Simulation summary

compound, system, functional, remark, E_seg(La) relative to mid-slab sites (negative if the segregated site is preferred) [eV per La]
isolated slab with 6 metal-atom layers built from bulk ferroelectric Pca21 Hf0.5Zr0.5O2 in the (010) orientation, "polar axis c, Hf and Zr in alternate planes, 2×1 cell, bare, doped with 1 La for Hf and 1 interstitial H per 53 Å² cell, dopants in the outermost cation layer", PBEsol on r2SCAN+rVV10 geometries, the same calculation in r2SCAN+rVV10 missed its lab check; the doped film is only metastable with the dopants in the middle; includes a lasting rearrangement of the host with the dopants in the middle, -1.502
isolated slab with 6 metal-atom layers built from bulk ferroelectric Pca21 ZrO2 in the (100) orientation, "polar axis c, 1×2 cell, bare, doped with 1 La for Zr and 1 F for O per 51 Å² cell, dopants in the second cation layer", r2SCAN+rVV10, this method missed its lab check, -0.430
"a free-standing (111) film of 6 cation layers cut from cubic (fluorite, Fm-3m) CeO2", "1×2 cell, bare, doped with 2 La for Ce and 1 O vacancy per 102 Å² cell, dopants in the outermost cation layer", LDA on r2SCAN+rVV10 geometries, the same calculation in r2SCAN+rVV10 missed its lab check, -0.569
isolated slab with 6 metal-atom layers built from bulk ferroelectric Pca21 HfO2 in the (100) orientation, "polar axis c, 1×2 cell, bare, doped with 1 La for Hf and 1 F for O per 51 Å² cell, dopants in the second cation layer", r2SCAN on r2SCAN+rVV10 geometries, the same calculation in r2SCAN+rVV10 missed its lab check, -0.290